DFT results

A Sn atom occupying an In lattice site (Sn$_{In}$) (next to 2 As and 2 P) in Ga$_4$In$_2$PAs$_5$ in No. 8 (1 out of 6) was studied in r2SCAN+SOC (remark: doubtful: it includes the strain energy of another functional's geometry), where its ΔE$_{sub}$ equals 1.43 eV.

Ta9Zn2Pd25 in Immm (middle pair) was studied in r²SCAN, where its DOS within ~0.4 eV of E$_F$ equals 0.409 states/eV per atom and its pair interaction energy E$_{int}$ (negative values indicate attraction) equals 0.035 eV.

Within PBE0, a neutral O vacancy (V$_{O}$) in HfSrO$_3$ in No. 148 (30-atom host supercell) is found to have a calculated largest spacing between adjacent energy levels near the Fermi level of 3.365 eV and a calculated energy of the lowest unoccupied state relative to the highest occupied state of 2.830 eV. In the lab, undoped HfSrO3 (cubic perovskite, Pm-3m) shows a band gap of 6.1 eV.

The (110) surface of AuCu4 in I4/m (4.1 Å film) was studied in HSE06 (remark: doubtful: it includes the strain energy of another functional's geometry), where its surface formation energy equals 1.41 J/m2. Experiment gives Cu0.8Au0.2 (alloy) a mean surface energy of 1.16 J/m² (1123 K).

An In atom occupying a Ca lattice site (In$_{Ca}$) in Ca$_2$SrO$_3$ in No. 164 (1 out of 8) was studied in LDA (VWN) (remark: doubtful), where its cell spin magnetic moment equals 0.104 μB and its maximum site-projected spin moment equals 0.031 μB.

A neutral O vacancy (V$_{O}$) (site 4 of 8) in Ga$_2$Mg$_3$GeO$_8$ in No. 8 (28-atom simulation cell, with respect to the elemental phases) was studied in r2SCAN+D3(BJ)-ATM, where its energy of formation equals 6.11 eV.

The (001) surface of ScVSb in Pnma (12.6 Å film) was studied in PBEsol, where its work function φ equals 3.83 eV.

Within MACE-MPA-0 (machine-learned potential), Rh$_8$W in No. 139 is found to have a bulk modulus B$_0$ of 282 GPa.

A Fe atom occupying a Ta lattice site (Fe$_{Ta}$) in PtTaS$_2$Se$_2$ in No. 156 (1 out of 4) was studied in vdW-DF-cx (remark: doubtful: it includes the strain energy of another functional's geometry), where its ΔE$_{sub}$ equals 1.71 eV.

Within r2SCAN+SOC, a Ge atom occupying a Sb lattice site (Ge$_{Sb}$) in ZrSbSe in No. 12 (1 out of 10) (remark: doubtful: it includes the strain energy of another functional's geometry) is found to have a ΔE$_{sub}$ of 0.36 eV.

The (1 0 0) facet of SnPb$_4$Te$_5$ in No. 139 (slab thickness = 6.8 Å) was studied in r²SCAN, where its average nearest-neighbor distance ⟨d$_{NN}$⟩ equals 3.097 Å, its film thickness measured between the outermost atomic centers equals 4.522 Å and its minimum interatomic distance equals 3.025 Å.

Sb substituting for Bi in Sr2Bi2O5 in P21/c (1 in 8) was studied in CAM-B3LYP, where its calculated largest spacing between adjacent energy levels near the Fermi level equals 6.035 eV and its calculated energy of the lowest unoccupied state relative to the highest occupied state equals 6.035 eV.